Simulation summary

TbHg(100) (Pm-3m)/AlAs(110) (F-43m) by r2SCAN+rVV10 → shortest interatomic distance across the interface 2.73 Å, interface dipole (ID) -1.06 eV
BaMoO3(100) (Pm-3m)/TlSbTe2(10-14) (R-3m) by r2SCAN+rVV10 → shortest interatomic distance across the interface 2.75 Å, interface dipole (ID) -1.00 eV
NbN(100) (Fm-3m)/Bi12GeO20(100) (I23) by r2SCAN+rVV10 → shortest interatomic distance across the interface 1.77 Å
LaPd3(111) (Pm-3m)/CaF2(111) (Fm-3m) by r2SCAN+rVV10 → shortest interatomic distance across the interface 2.46 Å, interface dipole (ID) 0.56 eV
I4/mcm Cr5B3(001) on Pnma BaI2(100) by r2SCAN+rVV10 → shortest interatomic distance across the interface 2.64 Å, interface dipole (ID) 0.74 eV
Cd(0001) (P63/mmc)/CaGe2O5(10-1) (P-1) by r2SCAN+rVV10 → shortest interatomic distance across the interface 2.22 Å, interface dipole (ID) -2.69 eV
LaCuO3(01-12) (R-3c)/As2Te3(001) (C2/m) by r2SCAN+rVV10 → shortest interatomic distance across the interface 1.73 Å, interface dipole (ID) 1.57 eV
Fm-3m ZrN(100) on Cmce Bi2TeO6(010) by r2SCAN+rVV10 → shortest interatomic distance across the interface 1.89 Å, interface dipole (ID) -4.06 eV
In(101) (I4/mmm)/GeO2(10-10) (P3121) by r2SCAN+rVV10 → shortest interatomic distance across the interface 2.20 Å, interface dipole (ID) -2.14 eV
TiSi(001) (Pnma)/CsICl2(01-12) (R-3m) by r2SCAN+rVV10 → shortest interatomic distance across the interface 2.49 Å, interface dipole (ID) -2.26 eV
CrSb(10-10) (P63/mmc)/BeO(10-10) (P63mc) by r2SCAN+rVV10 → shortest interatomic distance across the interface 2.88 Å, interface dipole (ID) -0.25 eV
ZrN(100) (Fm-3m)/Cs2PtC2(11-20) (P-3m1) by r2SCAN+rVV10 → shortest interatomic distance across the interface 2.70 Å, interface dipole (ID) 0.90 eV
NbIr(110) (P4/mmm)/CaTe(100) (Fm-3m) by r2SCAN+rVV10 → shortest interatomic distance across the interface 2.77 Å, interface dipole (ID) 1.61 eV
Ni2Si(100) (Pnma)/Si2CN4(100) (Aea2) by r2SCAN+rVV10 → shortest interatomic distance across the interface 1.86 Å, interface dipole (ID) -0.57 eV
Sc5Si3(0001) (P63/mcm)/K2PtCl4(100) (P4/mmm) by r2SCAN+rVV10 → shortest interatomic distance across the interface 2.49 Å, interface dipole (ID) 0.21 eV
Ti2AlN(10-10) (P63/mmc)/GeS(100) (Pnma) by r2SCAN+rVV10 → shortest interatomic distance across the interface 2.23 Å, interface dipole (ID) 0.13 eV